DFT results

α-cristobalite SiO2(101) surface with a single-silanol density of 4.9 nm⁻², reaction O-H* + SiMe2(NMe2)2 → O-SiMe2(NMe2)* + HNMe2 (first ligand exchange), 1.63 nm² surface cell by rev-vdW-DF2//r²SCAN+rVV10 (remark: not checked against measurements; includes a rearrangement after desorption; the by-product is still bonded) → energy cost of desorbing the gaseous product from the surface -0.52 eV